{"formula": "iron platinum", "sg": "R3̄m, #166", "xc": "DFT-LDA", "remark": "doubtful: it includes the strain energy of another functional's geometry", "ΔE (vs. P4/mmm phase) [meV per atom]": 111.3}